Calculations on Cu$_2$LaMgSi$_2$ (C2/m, #12) with HISS yield a DOS near E$_F$ (about ±0.4 eV) of 0.283 states/eV per atom.

With hybrid DFT (HSE06), we obtain for ordered Mg$_{0.5}$Zn$_{0.5}$Te$_{0.75}$Se$_{0.25}$ (Pm, #6) a ΔE$_f$ of -0.88 eV atom⁻¹.

With hybrid DFT (HSE06), we obtain for ScCa$_2$O$_3$ (Immm, #71) a calculated band gap E$_g$ of 0.00 eV.

With hybrid DFT (HSE06), we obtain for AlScGe (Cmcm, #63) (remark: doubtful: it includes the strain energy of another functional's geometry) a ΔE$_f$ of -0.65 eV atom⁻¹.

Calculations on HfTi3Al2 (P-3m1) with hybrid DFT (HSE06) yield a DOS near E$_F$ (about ±0.4 eV) of 0.695 states/eV per atom, a polycrystalline shear modulus in the Voigt-Reuss-Hill approximation of 78.19 GPa, a polycrystalline Young's modulus (Hill) of 193.8 GPa, an elastic modulus C$_{11}$ of 231.9 GPa, an elastic modulus C$_{12}$ of 99.44 GPa and an elastic modulus C$_{13}$ of 54.85 GPa.

With mTASK, we obtain for Ru substituting for Ta (site 2 of 2) in Bi4Ta2O11 (P-1) (1 in 4) a total spin moment m$_s$ of the cell of 2.999 μB and a largest atomic spin magnetic moment of 2.126 μB.

With DFT-PBEsol, we obtain for the (11-20) face of VInCsCl$_6$ (P312, #149) (film thickness 6.5 Å) (remark: not the ground state) a specific surface energy of 0.23 J m⁻².

Calculations on Ir$_4$MnCa$_2$P$_3$ (P-4m2, #115) with r2SCAN+rVV10 (remark: not the ground state) yield a ΔE$_f$ of -0.84 eV atom⁻¹.

With PBEsol+D3, we obtain for the (001) face of rock-salt neodymium phosphide (film thickness 8.7 Å) (remark: doubtful: it includes the strain energy of another functional's geometry) a specific surface energy of 1.02 J m⁻².

Calculations on USbBi (P4/nmm, #129) with DFT (r2SCAN) yield a DOS near E$_F$ (about ±0.4 eV) of 0.964 states/eV per atom and a largest atomic spin magnetic moment of 2.275 μB.

Calculations on Al$_3$Cu$_7$Ag$_2$ (Imm2, #44) with PET-MAD-S 1.6 (machine-learned potential) yield a mean atomic volume of 13.1 Å^3/atom.

With r2SCAN+D3(BJ), we obtain for P substituting for Se (site 2 of 4) in Ta2WMoSe8 (P-6m2) (1 in 32) (remark: doubtful: the cells may differ in a second way, such as a distortion that only some of them made, so their differences needn't come from the stated change) a DOS near E$_F$ (about ±0.4 eV) of 0.398 states/eV per atom.